Crystal, Space group, Case, Method, Remark, Result, measured
Nb2CSn MAX phase, P63/mmc, -, GGA-PBE, -, density of states within about 0.4 eV of the Fermi level 0.486 states/eV per atom, -
C1 N5 Nb2 Zr4, P3m1, far configuration, rSCAN, -, density of states within about 0.4 eV of the Fermi level 0.304 states/eV per atom, -
ordered In0.75Ga0.25Te0.5Se0.25S0.25, -, 2D form, GGA-PBE, -, mean distance to the nearest neighbour 2.614 Å; height between the outermost atoms 5.478 Å; lattice constant a 4.143 Å; lattice constant b 7.123 Å; mean distance from In to its 4 nearest neighbours 2.748 Å; mean distance from Ga to its 4 nearest neighbours 2.619 Å, -
C, R-3m, "neutral C self-interstitial (C_i), 36-atom host supercell, chemical potentials taken from the elemental phases", SCC-DFTB+LJ (tight binding), doubtful: it includes the strain energy of another functional's geometry, formation energy 8.1 eV, -
ordered ZrSnS2.5Se1.5, Pm, "2D form, 1-layer", PET-OMAD-S+D3(BJ) (machine-learned potential), -, formation energy -0.8 eV/atom, -
Na3 P1 Se4, P-421c, -, revTPSS, -, mean electron effective mass 0.49 m_e, -
HfO2, P42/nmc, "(100) surface, 3.6 Å film", HSE06@PBE, -, electron affinity 1.7 eV, HfO2 (phase not stated): electron affinity 2.7 eV
As1 Fe2 I1, P4mm, "2D form, N = 3 layers", rev-vdW-DF2, -, cleavage energy 0.6 J/m2, -